Computed values

InGaZnO4 with an amorphous structure, O atom (neighbours Ga at 1.95 Å (which has 3 O), Ga at 1.96 Å (5 O), In at 2.06 Å (4 O); 2.37 Å from the defect) at an O vacancy (charge 0; the missing O was bonded to 2 In, 1 Ga and 1 Zn; nearest metals Ga at 1.4 Å, In at 2.0 Å, Zn at 2.5 Å, In at 2.7 Å and Zn at 3.2 Å), broadening of 1 eV, energy axis shifted so the ZnO peak matches experiment
functional: LAK with a full core hole on r2SCAN geometries
remark: not checked against measurements; a learned potential made the glass
σ_peak (O K-edge absorption, 1st of 3 peaks): 0.88 Mb
oxygen K-edge photoabsorption cross section at peak 2 of 3: 0.88 Mb
maximum cross-section of the 3rd of 3 peaks in the O K-edge absorption spectrum: 0.50 Mb

non-crystalline In–Ga–Zn oxide with [In]:[Ga]:[Zn] = 3:1:2, O atom (neighbours Zn at 1.92 Å (which has 4 O), Zn at 1.97 Å (4 O), Zn at 2.06 Å (5 O), In at 2.14 Å (5 O)), non-defective cell, melt-quench realization 3, spectrum broadened by 1 eV, photon energies calibrated using the experimental ZnO peak
functional: LAK with a full core hole on r2SCAN geometries
remark: not checked against measurements; a learned potential made the glass
σ_peak (O K-edge absorption, 1st of 2 peaks): 0.98 Mb
oxygen K-edge photoabsorption cross section at peak 2 of 2: 0.55 Mb

non-crystalline In–Ga–Zn oxide with [In]:[Ga]:[Zn] = 5:1:3, O atom (neighbours In at 2.12 Å (which has 6 O), In at 2.15 Å (5 O), In at 2.27 Å (6 O), In at 2.29 Å (6 O)), non-defective cell, melt-quench realization 4, spectrum broadened by 1 eV, photon energies calibrated using the experimental ZnO peak
functional: r2SCAN with half a core hole
remark: not checked against measurements; a learned potential made the glass
σ_peak (O K-edge absorption, 1st of 2 peaks): 1.29 Mb
oxygen K-edge photoabsorption cross section at peak 2 of 2: 0.99 Mb

amorphous In-Ga-Zn oxide (In:Ga:Zn = 5:1:6), O atom (of a hydroxyl; neighbours Zn at 2.02 Å (which has 4 O), In at 2.13 Å (5 O), In at 2.52 Å (6 O); H at 1.014 Å; 1.01 Å from the defect) at interstitial H (charge +1; as a hydroxyl; nearest metals Zn at 2.5 Å, In at 2.5 Å, Ga at 2.6 Å, Zn at 2.7 Å and Zn at 3.0 Å), 1 eV broadening, energy scale calibrated to ZnO's measured peak
functional: LAK with a full core hole on r2SCAN geometries
remark: not checked against measurements; a learned potential made the glass; includes a lasting rearrangement of the glass
σ_peak (O K-edge absorption, 1st of 2 peaks): 0.57 Mb
oxygen K-edge photoabsorption cross section at peak 2 of 2: 1.46 Mb

amorphous In-Ga oxide (In:Ga = 3:1), O atom (neighbours Ga at 1.84 Å (which has 4 O), In at 2.08 Å (5 O), In at 2.13 Å (5 O); 2.16 Å from the defect) at an O vacancy (charge +2; the missing O was bonded to 4 In; nearest metals In at 2.3 Å, In at 2.3 Å, In at 2.5 Å, In at 3.0 Å and In at 3.2 Å), 1 eV broadening, energy scale calibrated to ZnO's measured peak
functional: LAK with a full core hole on r2SCAN geometries
remark: not checked against measurements; a learned potential made the glass; includes a lasting rearrangement of the glass
σ_peak (O K-edge absorption, 1st of 2 peaks): 1.16 Mb
oxygen K-edge photoabsorption cross section at peak 2 of 2: 0.34 Mb

non-crystalline In–Ga–Zn oxide with [In]:[Ga]:[Zn] = 2:1:1, O atom (neighbours Ga at 1.94 Å (which has 4 O), Zn at 2.06 Å (5 O), In at 2.07 Å (6 O), In at 2.23 Å (5 O)), non-defective cell, melt-quench realization 4, spectrum broadened by 1 eV, photon energies calibrated using the experimental ZnO peak
functional: LAK with a full core hole on r2SCAN geometries
remark: not checked against measurements; a learned potential made the glass
σ_peak (O K-edge absorption, 1st of 3 peaks): 0.76 Mb
oxygen K-edge photoabsorption cross section at peak 2 of 3: 0.78 Mb
maximum cross-section of the 3rd of 3 peaks in the O K-edge absorption spectrum: 0.88 Mb

amorphous In-Ga-Zn oxide (In:Ga:Zn = 10:1:1), O atom (neighbours Ga at 1.88 Å (which has 4 O), In at 2.14 Å (6 O), In at 2.22 Å (5 O), In at 2.24 Å (6 O)), defect-free, quenched sample 1, 1 eV broadening, energy scale calibrated to ZnO's measured peak
functional: LAK with a full core hole on r2SCAN geometries
remark: not checked against measurements; a learned potential made the glass
σ_peak (O K-edge absorption, 1st of 2 peaks): 1.17 Mb
oxygen K-edge photoabsorption cross section at peak 2 of 2: 0.80 Mb

non-crystalline In–Ga–Zn oxide with [In]:[Ga]:[Zn] = 4:2:3, O atom (neighbours Ga at 1.86 Å (which has 4 O), Ga at 1.87 Å (4 O), In at 2.18 Å (6 O)), non-defective cell, melt-quench realization 3, spectrum broadened by 1 eV, photon energies calibrated using the experimental ZnO peak
functional: r2SCAN with half a core hole
remark: not checked against measurements; a learned potential made the glass
σ_peak (O K-edge absorption, 1st of 3 peaks): 1.00 Mb
oxygen K-edge photoabsorption cross section at peak 2 of 3: 1.32 Mb
maximum cross-section of the 3rd of 3 peaks in the O K-edge absorption spectrum: 0.50 Mb

non-crystalline In–Ga–Zn oxide with [In]:[Ga]:[Zn] = 1:1:2, O atom (neighbours Ga at 1.82 Å (which has 4 O), Zn at 1.94 Å (4 O), In at 2.19 Å (5 O)), quenched structure 3 without defects, reorganized into a lower-energy form, spectrum broadened by 1 eV, energy scale aligned using the measured ZnO peak
functional: r2SCAN with half a core hole
remark: not checked against measurements; a learned potential made the glass
σ_peak (O K-edge absorption, 1st of 3 peaks): 1.26 Mb
oxygen K-edge photoabsorption cross section at peak 2 of 3: 1.04 Mb
maximum cross-section of the 3rd of 3 peaks in the O K-edge absorption spectrum: 1.12 Mb

non-crystalline In–Ga–Zn oxide with [In]:[Ga]:[Zn] = 1:3:6, O atom (neighbours Zn at 1.90 Å (which has 5 O), Zn at 1.91 Å (4 O), Zn at 1.97 Å (4 O), Zn at 2.02 Å (4 O)), quenched structure 4 without defects, reorganized into a lower-energy form, spectrum broadened by 1 eV, energy scale aligned using the measured ZnO peak
functional: r2SCAN with a full core hole
remark: not checked against measurements; a learned potential made the glass
σ_peak (O K-edge absorption, 1st of 3 peaks): 1.07 Mb
oxygen K-edge photoabsorption cross section at peak 2 of 3: 1.13 Mb
maximum cross-section of the 3rd of 3 peaks in the O K-edge absorption spectrum: 0.48 Mb

In2O3 with an amorphous structure, O atom (neighbours In at 2.08 Å (which has 5 O), In at 2.08 Å (5 O), In at 2.30 Å (6 O)), non-defective cell, melt-quench realization 3, spectrum broadened by 1 eV, photon energies calibrated using the experimental ZnO peak
functional: r2SCAN with half a core hole
remark: not checked against measurements; a learned potential made the glass
σ_peak (O K-edge absorption, 1st of 4 peaks): 0.79 Mb
oxygen K-edge photoabsorption cross section at peak 2 of 4: 0.90 Mb
maximum cross-section of the 3rd of 4 peaks in the O K-edge absorption spectrum: 0.75 Mb
O K-edge XAS peak cross-section (peak 4 of 4): 0.54 Mb

non-crystalline In–Ga–Zn oxide with [In]:[Ga]:[Zn] = 2:1:2, O atom (neighbours In at 2.03 Å (which has 4 O), In at 2.12 Å (5 O), In at 2.25 Å (5 O), In at 2.30 Å (6 O); 1.85 Å from the defect) at an O vacancy (charge +2; the missing O was bonded to 2 In and 1 Zn; nearest metals In at 2.3 Å, In at 2.4 Å, Zn at 2.8 Å, In at 2.8 Å and In at 3.1 Å), broadening of 1 eV, energy axis shifted so the ZnO peak matches experiment
functional: r2SCAN with half a core hole
remark: not checked against measurements; a learned potential made the glass
σ_peak (O K-edge absorption, 1st of 3 peaks): 1.33 Mb
oxygen K-edge photoabsorption cross section at peak 2 of 3: 0.69 Mb
maximum cross-section of the 3rd of 3 peaks in the O K-edge absorption spectrum: 0.65 Mb

non-crystalline In-Ga oxide of metal composition In:Ga = 1:1, O atom (neighbours Ga at 1.95 Å (which has 5 O), In at 2.08 Å (5 O), In at 2.27 Å (6 O), In at 2.39 Å (6 O)), non-defective cell, melt-quench realization 2, spectrum broadened by 1 eV, photon energies calibrated using the experimental ZnO peak
functional: r2SCAN with a full core hole
remark: not checked against measurements; a learned potential made the glass
σ_peak (O K-edge absorption, 1st of 3 peaks): 1.05 Mb
oxygen K-edge photoabsorption cross section at peak 2 of 3: 0.82 Mb
maximum cross-section of the 3rd of 3 peaks in the O K-edge absorption spectrum: 0.62 Mb

Ga2O3 with an amorphous structure, O atom (neighbours Ga at 1.85 Å (which has 4 O), Ga at 1.94 Å (4 O), Ga at 1.99 Å (5 O)), non-defective cell, melt-quench realization 3, spectrum broadened by 1 eV, photon energies calibrated using the experimental ZnO peak
functional: LAK with a full core hole on r2SCAN geometries
remark: not checked against measurements; a learned potential made the glass
σ_peak (O K-edge absorption, 1st of 2 peaks): 1.41 Mb
oxygen K-edge photoabsorption cross section at peak 2 of 2: 0.84 Mb

non-crystalline In–Ga–Zn oxide with [In]:[Ga]:[Zn] = 3:1:1, O atom (of a hydroxyl; neighbours In at 2.27 Å (which has 6 O), In at 2.28 Å (6 O), In at 2.62 Å (6 O); H at 0.972 Å; 0.97 Å from the defect) at interstitial H (charge +1; as a hydroxyl; nearest metals In at 2.6 Å, In at 2.6 Å, In at 3.0 Å, Ga at 3.2 Å and In at 3.8 Å), broadening of 1 eV, energy axis shifted so the ZnO peak matches experiment
functional: r2SCAN with a full core hole
remark: not checked against measurements; a learned potential made the glass
σ_peak (O K-edge absorption, 1st of 2 peaks): 1.93 Mb
oxygen K-edge photoabsorption cross section at peak 2 of 2: 0.87 Mb

non-crystalline In–Ga–Zn oxide with [In]:[Ga]:[Zn] = 1:3:2, O atom (neighbours Zn at 1.97 Å (which has 4 O), Zn at 2.00 Å (4 O), Zn at 2.07 Å (4 O), In at 2.09 Å (5 O)), non-defective cell, melt-quench realization 4, spectrum broadened by 1 eV, photon energies calibrated using the experimental ZnO peak
functional: LAK with a full core hole on r2SCAN geometries
remark: not checked against measurements; a learned potential made the glass
σ_peak (O K-edge absorption, 1st of 3 peaks): 0.91 Mb
oxygen K-edge photoabsorption cross section at peak 2 of 3: 0.98 Mb
maximum cross-section of the 3rd of 3 peaks in the O K-edge absorption spectrum: 0.41 Mb

amorphous In-Ga-Zn oxide (In:Ga:Zn = 1:1:4), O atom (neighbours Zn at 1.93 Å (which has 4 O), Zn at 1.94 Å (4 O), Zn at 1.97 Å (4 O), Zn at 2.08 Å (5 O)), defect-free, quenched sample 1, 1 eV broadening, energy scale calibrated to ZnO's measured peak
functional: LAK with a full core hole on r2SCAN geometries
remark: not checked against measurements; a learned potential made the glass
σ_peak (O K-edge absorption, 1st of 4 peaks): 0.94 Mb
oxygen K-edge photoabsorption cross section at peak 2 of 4: 0.92 Mb
maximum cross-section of the 3rd of 4 peaks in the O K-edge absorption spectrum: 0.47 Mb
O K-edge XAS peak cross-section (peak 4 of 4): 0.44 Mb

non-crystalline In-Zn oxide of metal composition In:Zn = 1:1, O atom (neighbours Zn at 1.87 Å (which has 4 O), Zn at 1.91 Å (4 O), In at 2.00 Å (5 O)), non-defective cell, melt-quench realization 1, spectrum broadened by 1 eV, photon energies calibrated using the experimental ZnO peak
functional: LAK with a full core hole on r2SCAN geometries
remark: not checked against measurements; a learned potential made the glass
σ_peak (O K-edge absorption, 1st of 4 peaks): 0.88 Mb
oxygen K-edge photoabsorption cross section at peak 2 of 4: 0.73 Mb
maximum cross-section of the 3rd of 4 peaks in the O K-edge absorption spectrum: 0.46 Mb
O K-edge XAS peak cross-section (peak 4 of 4): 0.41 Mb

non-crystalline In–Ga–Zn oxide with [In]:[Ga]:[Zn] = 2:2:1, O atom (of a hydroxyl; neighbours In at 2.17 Å (which has 6 O), In at 2.24 Å (6 O), In at 2.28 Å (6 O); H at 0.988 Å; 0.99 Å from the defect) at interstitial H (charge +1; as a hydroxyl; nearest metals In at 2.3 Å, Ga at 2.6 Å, In at 2.6 Å, In at 2.7 Å and Ga at 2.9 Å), broadening of 1 eV, energy axis shifted so the ZnO peak matches experiment
functional: LAK with a full core hole on r2SCAN geometries
remark: not checked against measurements; a learned potential made the glass
σ_peak (O K-edge absorption, 1st of 2 peaks): 1.01 Mb
oxygen K-edge photoabsorption cross section at peak 2 of 2: 1.33 Mb

amorphous In-Ga-Zn oxide (In:Ga:Zn = 1:2:1), O atom (neighbours Ga at 1.85 Å (which has 5 O), Ga at 1.86 Å (4 O), Zn at 1.90 Å (4 O)), defect-free, quenched sample 4, 1 eV broadening, energy scale calibrated to ZnO's measured peak
functional: r2SCAN with half a core hole
remark: not checked against measurements; a learned potential made the glass
σ_peak (O K-edge absorption, 1st of 3 peaks): 1.25 Mb
oxygen K-edge photoabsorption cross section at peak 2 of 3: 1.02 Mb
maximum cross-section of the 3rd of 3 peaks in the O K-edge absorption spectrum: 0.91 Mb